Calculated properties

formula & system & theory & remark & log10(r_net / s⁻¹) per site at 150 °C, competing reactions neglected & log10(r_net / s⁻¹) per site at 250 °C, competing reactions neglected & log10(r_net / s⁻¹) per site at 350 °C, competing reactions neglected \\
\hline
bare Ru(0001) & reaction [C4H9S]* + Ru(acac)3 → acac* + [C4H9S]Ru(acac)2 (Ru(acac)3 = tris(acetylacetonato)ruthenium) at a full inhibitor layer of butanethiol (bound by BuSH → C4H9S* + ½ H2; 5.7 per nm²), less one molecule per cell,, 1.57 nm² cell, gas at 10 Pa & transition-state theory on r2SCAN+rVV10 & not checked against measurements; a structure isn't fully relaxed; a surface atom is drawn up, over an unknown barrier; from a constrained structure, not a true saddle; the final products' energy is unknown; with estimated vibrations & -72.2 & -59.8 & -51.3 \\
SiOCH, modeled as methylated amorphous SiO2 with 2.8 Si-CH3 and 1.4 OH per nm² & reaction Ru(acac)2(CO)2 → Ru(acac)2(CO)* + CO (Ru(acac)2(CO)2 = bis(acetylacetonato)dicarbonylruthenium) at a full inhibitor layer of acetic acid (bound by AcOH + OH* → C2H3O2* + H2O; 0.7 per nm²), lateral cell area 1.45 nm², under 10 Pa of gas & transition-state theory on ωB97M-V//r2SCAN+rVV10 & not checked against measurements; crowded by its periodic images; one patch of a glass that a learned potential made; the slab may have a lower form; with estimated vibrations & -12.0 & -10.3 & -9.2 \\
bare W(110) & reaction Hf(NMe2)4 → C8H23HfN4* + H* (by C-H scission; Hf(NMe2)4 = tetrakis(dimethylamido)hafnium) at a full inhibitor layer of phenylphosphonic acid (bound by PhPO3H2 → PC6H6O3* + ½ H2; 2.0 per nm²), less one molecule per cell,, 1.48 nm² cell, gas at 10 Pa & transition-state theory on r2SCAN+rVV10 & not checked against measurements; assumes that the H is carried off; with estimated vibrations & 4.1 & 4.1 & 4.0 \\
monoclinic HfO2(001) after amination to coverages of 3.8 nm⁻² bridging NH2 and 3.8 nm⁻² bridging OH & reaction N-H* + HfCl4 → N-HfCl3* + HCl at a full inhibitor layer of butanethiol (bound by BuSH + NH2* → C4H9S* + NH3; 3.8 per nm²), less one molecule per cell,, lateral cell area 1.06 nm², under 10 Pa of gas & transition-state theory on HSE06-D3(BJ)//r2SCAN+rVV10 & not checked against measurements; an unconfirmed saddle; the slab has a lower form; with estimated vibrations & -13.6 & -8.5 & -5.1 \\